Calculated properties

formula, symmetry, case, method, remark, result
atomic I adsorbed on Si-terminated TaSi2(10-12) precovered with 7.9 CH3 per nm², -, 1.53 nm² cell, RPBE//rev-vdW-DF2, the same calculation in rev-vdW-DF2 missed its lab check on clean surfaces; the surface itself rearranges; an adsorbed state may be short-lived; the layer has a lower arrangement that the search missed, adsorbate binding energy (negative = attractive) -1.40 eV; shift in adsorption energy vs. the clean surface (positive if weaker) 0.64 eV
bare Cu(111) surface, -, "band of the C-H stretch of CH bonded to two C and Cu (4 modes per cell) at the reacting site after the step RuCp2 → Ru(C5H5)* + C5H5*, 0.9 nm² cell", r2SCAN+rVV10, not checked against measurements; the product may have lower forms, "infrared intensity I_⊥ (per cell, field perpendicular to the surface plane) 0.2 km/mol"
an extra Rh atom in amorphous Zr2Al2O7, -, mean over cells' lowest sites, DD-PBE0 on r2SCAN geometries, not checked against measurements; a learned potential made the glass, transition level ε(3+/2+) measured from the VBM 2.45 eV; transition level ε(2+/+) measured from the VBM 2.91 eV; transition level ε(+/-) measured from the VBM 4.24 eV
Hf(HN(CH3)2)(N(CH3)2)2N adsorbed on Hf/N-terminated HfN(100), -, -, RPBE//rev-vdW-DF2, the same calculation in rev-vdW-DF2 missed its lab check, "formation energy ΔE_f with respect to solid hafnium and gaseous CH4, NH3 and H2 4.31 eV"
gaseous Pt(CH3CH2O)F5, -, -, ωB97M-V//ωB97X-D3(BJ), "the singlet is spin-contaminated, so the true gap may be twice this; strong spin-orbit coupling is left out", S–T gap (E_singlet − E_triplet) 2.5 kJ mol⁻¹
excess carbon atom in a-Ir45Ta55, -, mean over cells, r2SCAN on a learned potential's geometries, "a learned potential made the glass; too high, as those sites weren't relaxed in DFT", median ΔE_site of the other sites above the global-minimum site 2.45 eV
Si(001)-(2×1):H with rebonded SB steps, -, "reaction SiH3(g) + H* → SiH4(g) (abstraction by a radical) at a surface Si atom that is rebonded to a step, 4.73 nm² cell", rev-vdW-DF2//r2SCAN+rVV10, r2SCAN+rVV10 missed its lab check on barriers; a barrierless path may exist; the surface has already gained unpaired spins, ΔE‡ (from the adsorbed state) 0.51 eV
hexagonal MoP, "P-6m2, #187", "V_Mo–F complex, F next to 2 Mo and 4 P", r2SCAN, -, lowest of the three local vibrational mode energies of F (host atoms fixed) 36 meV; second-lowest of the three local vibrational mode energies of F (host atoms fixed) 38 meV; highest vibrational mode energy ħω of F (host atoms fixed) 55 meV
w-AlN, -, "Be_Al-C_N complex, charge -1, spin 1/2, about C3v symmetry, nucleus: Al with 4 N at 1.89 to 1.90 Å, 4.79 Å from the atom with the most spin, mean of 3 alike", r2SCAN on HSE06 geometries, -, ²⁷Al nuclear quadrupole coupling constant (NQCC) 0.89 MHz; ∫(ρ↑ − ρ↓) dV over the atom's Voronoi cell 0.005 electrons
monoclinic ZrO2, "P2_1/c, #14", "Au_Zr defect, net spin 0 μB at charge -1 and 1 μB at charge -2", r2SCAN, -, mass-weighted displacement ΔQ between charge states -1 and -2 2.07 amu^½ Å; maximum displacement of any atom between the q = -1 and q = -2 geometries 0.16 angstrom
bare Rh(111) surface, -, "gain peak (mostly the C-O stretch of CO bonded to Ni and Rh) in the infrared difference spectrum (after less before, reacting groups only, field normal to the surface, 20 cm-1 line width) of the step Ni(CO)4 → Ni(CO)3* + CO*, 1.0 nm² cell", r2SCAN+rVV10, such values missed their lab check in r2SCAN+rVV10; the product may have lower forms, wave number (harmonic) 1907 cm^-1
amorphous In-Ga-O with In:Ga = 1:2, -, "Ga atom (with a share of the trapped electrons; neighbours O at 1.85, 1.88 and 1.88 Å; nearest metal In at 2.54 Å; 2.83 Å from the defect) at an O vacancy holding one H (charge -1; as H on metal; the missing O was bonded to 3 In and 1 Ga; nearest metals Ga at 1.8 Å, In at 2.2 Å, In at 2.4 Å, In at 2.7 Å and Ga at 2.8 Å)", r2SCAN, "such values missed their lab check; a learned potential made the glass; metals trap two of the electrons, and in HSE06 such forms are almost never as stable as charge +1; includes a lasting rearrangement of the glass", quadrupole interaction constant C_Q of the ⁷¹Ga nucleus -13.3 MHz; asymmetry parameter η of the electric field gradient tensor 0.71
amorphous Ga-Zn-O with Ga:Zn = 1:2, -, "O atom (bonded to 1 Ga and 3 Zn; 3.99 Å from the defect) (the lower in coupling of 2 such) at an O vacancy (charge +2; the missing O was bonded to 2 Ga and 1 Zn; nearest metals Zn at 2.8 Å, Ga at 2.9 Å, Ga at 3.0 Å, Zn at 3.0 Å and Ga at 3.3 Å)", HSE06 on r2SCAN geometries, such values missed their lab check; a learned potential made the glass; includes a lasting rearrangement of the glass, C_Q(¹⁷O) 2.28 MHz
SiH2(NHtBu)2 adsorbed on bare wurtzite ZnO(10-10), -, "coverage 0.54 per nm², intact", r2SCAN+rVV10, "at best metastable, as a reacted form is lower in r2SCAN+rVV10", net charge of the adsorbed species by Bader partitioning 0.36 e; shift in the local vacuum level above the surface upon adsorption -0.59 eV
reaction 6 [AlH(CH3)2]2(g) + 1/2 [ScCl3]2(g) → Al3Sc(s) + 6 Al(CH3)3(g) + 3 Al(CH3)2Cl(g) + 6 H2(g), -, -, optB88-vdW//rev-vdW-DF2, "this method missed its lab check, putting depositions too far uphill", "ZPE-uncorrected reaction energy (electronic energies only) 4.42 eV; thermodynamic driving force as ΔG of reaction at 200 °C, each gas at 1 bar -1.73 eV; thermodynamic driving force as ΔG of reaction at 300 °C, each gas at 1 bar -2.90 eV; thermodynamic driving force as ΔG of reaction at 400 °C, each gas at 1 bar -4.08 eV"
CoCl2(10-14) + 1 CoCl2 unit, -, "reaction CoH2* → CoH2(g) at the added Co atom (originally bonded to 4 Cl), 1.49 nm² cell", HSE06-D3(BJ)//r2SCAN+rVV10, not checked against measurements; a state may be metastable; another spin state is close in energy, energy change on desorption of the etch product 0.60 eV
aqueous species Ba(NO3)(H2O)8⁺, -, "capped square antiprismatic, singlet, ligand bound by 1 O; ligand, in any protonation state: nitrate", ωB97M-V/SMD//B3LYP-D4 with no outer waters, -, IAO partial charge of Ba 1.82 e; IAO charge on the NO3 ligand -0.89 e; average intrinsic atomic orbital (IAO) charge per coordinated water molecule 0.01 e; most positive IAO partial charge among the hydrogen atoms 0.421 e
a-InGaZnO (In:Ga:Zn = 3:1:1), -, "O atom (bonded to 2 In and 1 Ga; to 3 In and 1 Ga without the defect; 3.05 Å from the defect) at an O vacancy holding two H (charge +2; as one H on metal and a hydroxyl; the missing O was bonded to 1 In and 2 Ga; nearest metals Ga at 1.9 Å, Ga at 2.2 Å, In at 2.8 Å, In at 3.4 Å and In at 3.5 Å)", r2SCAN, "not checked against measurements; a learned potential made the glass; without the cell's charged background, about 0.2 eV higher per unit of positive charge; with the core hole its sign may differ", initial-state contribution to the O 1s binding energy shift from the average over O atoms in the defect-free film -0.05 eV; initial-state O 1s core-level binding energy shift relative to the same atom in the defect-free structure 0.21 eV
gas-phase dissociation Pt(C2Me2)(CO)2⁺ → Pt(CO)2 + MeC≡CMe⁺, -, C2Me2: 2-butyne, ωB97M-V//ωB97X-D3(BJ), not checked against measurements, dissociation energy (T = 0 K) 2.47 eV
reaction 3 HfN(s) + (CH3)3CNH2(g) → Hf3N4(s) + 5/4 C(s) + 11/4 CH4(g), -, -, RPBE//rev-vdW-DF2, not checked against measurements, "ZPE-uncorrected reaction energy (electronic energies only) -1.28 eV; thermodynamic driving force as ΔG of reaction at 200 °C, each gas at 1 bar -2.48 eV; thermodynamic driving force as ΔG of reaction at 300 °C, each gas at 1 bar -2.68 eV; thermodynamic driving force as ΔG of reaction at 400 °C, each gas at 1 bar -2.87 eV"
α-quartz SiO2, P3221, "Mg on Si's site next to interstitial Cu, charge +2, spin 3/2, about C1 symmetry, nucleus: O with 1 Si at 1.62 Å, 1 Mg at 1.91 Å and 1 Cu at 1.92 Å, 3.24 Å from the atom with the most spin", PBEsol on HSE06 geometries, "the sign means little, as η is near 1", ¹⁷O quadrupole coupling constant -4.61 MHz
alpha-AlF3, R-3c, interstitial Mn, HSE06, -, distance between Mn and its nearest neighbor F in the +2 charge state 2.07 angstrom; distance between Mn and its nearest neighbor F in the +1 charge state 2.12 angstrom
Ti3AlC(001)/a-HfO2/Ti3AlC(001) MIM structure, -, "O atom (bonded to 1 Ti at 2.04 Å, 2 Hf at 2.12 to 2.20 Å and 1 La at 2.51 Å; bonded to the added La; 2.1 Å into the amorphous HfO2 from the electrode's outer plane) at La on Hf's site (2.7 Å into the amorphous HfO2 from the electrode's outer plane) in a stack", r2SCAN ΔSCF, atoms' shifts narrowly missed their lab check; one small model of the interface; the stack's own moments are left out, O 1s core-level shift relative to the same atom in the defect-free structure -0.33 eV
short-circuited metal-ferroelectric-metal capacitor of P4mm PbTiO3(001) with SrO-terminated SrRuO3(001) as the metal, -, "17 cation planes thick, ending in TiO2, cubic perovskite SrRuO3 strained to fit the film, abrupt single-domain model, with Nb in place of all the outermost cations at its top interface, polarized away from the top interface", r2SCAN+rVV10, "the same calculation in HSE06 missed its lab check; sensitive to the k-mesh; carriers spilled into the film in r2SCAN+rVV10, so barriers and fields reflect a pinned band edge, not the interface; electrons in the film probably pin an interface's barrier", electron barrier height for polarization directed away from the interface 0.24 eV; Φ_n (P pointing toward the interface) -0.29 eV; hole SBH at the interface on the tail side of the polarization vector 1.76 eV; E_F − E_V at the interface that the polarisation points towards 2.29 eV
"an SnS-type monolayer of SnGeSSe (Ge and S above, Sn and Se below)", -, "in a form that is relaxed from a start with the two planes slid opposite ways, and the metals close together between the chalcogens, on the polar form's lattice", r2SCAN, not checked against measurements, energy difference ΔE relative to the polar phase 18.98 meV per 4-atom cell
cubic AlAs, "F-43m, #216", "in shear on (111) along [-1-12], other stresses relaxed", HSE06 on r2SCAN geometries, the same calculation in r2SCAN missed its lab check; in r2SCAN an instability sets in before the peak, ideal shear strength (estimated at the r2SCAN peak strain) 12.2 GPa
"Cu2O (111) surface, no adsorbates", -, "reaction CuCl(PMe3)* + H* (on O) → Cu vacancy holding 1 H + CuCl(PMe3)(g) at a top Cu atom (originally bonded to 1 O), 1.24 nm² cell", r2SCAN+rVV10, not checked against measurements; a state may be metastable; its electronic state is in doubt, energy change on desorption of the etch product 2.64 eV
reaction Ir(MeCp)(cod)* → Ir(cyclo[CCH2CH2CHCHCH2CH2CH])(MeCp)* + H* on Ir(211) precovered with 7.7 NH per nm², -, "1.82 nm² cell, cod: 1,5-cyclooctadiene", harmonic transition-state theory on optB88-vdW//rev-vdW-DF2, "the same calculation in rev-vdW-DF2 missed its lab check on clean surfaces' barriers; DFT didn't follow the whole path; may be too fast, as any rise to the separated fragments isn't counted", log10 k_f(200 °C) in s⁻¹ -3.7; log10 k_f(300 °C) in s⁻¹ -1.5; log10 k_f(400 °C) in s⁻¹ 0.0
"Zn and Hf co-doped wurtzite Al0.75Sc0.25N (2.08% and 2.08% of cation sites, respectively)", -, "stress-free, one quasi-random Al34Sc12HfZnN48 cell, uniform polarization reversal through the layered hexagonal structure", PBEsol, not checked against measurements, ferroelectric switching energy barrier 80.8 meV per formula unit; end-point energy difference of the switching path (final minus initial) at fixed dopant arrangement 5.7 meV per formula unit; P_s = ΔP/2 along the c axis 114.3 μC cm⁻²
elementary step MoBr4* + Al* ⟶ MoBr3* + AlBr* on Al-precovered Mo(110) at 14.3 Al per nm², -, 1.12 nm² cell, harmonic transition-state theory on rev-vdW-DF2, "this method missed its lab check on clean surfaces' barriers; it may split as it lands; may be too fast, as any rise to the separated fragments isn't counted", "common logarithm of the rate constant of the forward reaction in s⁻¹ per site, at 200 °C and unit coverages 8.5; common logarithm of the rate constant of the forward reaction in s⁻¹ per site, at 300 °C and unit coverages 9.3; common logarithm of the rate constant of the forward reaction in s⁻¹ per site, at 400 °C and unit coverages 9.8"
alpha-Al2O3, R-3c, "Ga on Al's site next to a vacancy of O, charge +1, spin 1/2, about C1 symmetry, nucleus: O with 3 Al at 1.85 to 1.98 Å and 1 Ga at 2.03 Å, 2.03 Å from the atom with the most spin", r2SCAN on HSE06 geometries, this charge is never the stable one, ¹⁷O quadrupole coupling constant 1.88 MHz; ∫(ρ↑ − ρ↓) dV over the atom's Voronoi cell 0.050 electrons
β-Si3N4, "P6_3/m, #176", "B_Si-Mg_Si complex, charge -2, spin 1/2, about Cs symmetry, nucleus: N with 1 B at 1.60 Å and 2 Si at 1.72 to 1.73 Å, 2.52 Å from the atom with the most spin, mean of 2 alike", r2SCAN on HSE06 geometries, in a test radical the isotropic part was over 25% off the all-electron value, isotropic part of the nitrogen-14 hyperfine tensor 7.87 MHz; dipolar hyperfine coupling T of ¹⁴N (A∥ = A_iso + 2T) 2.37 MHz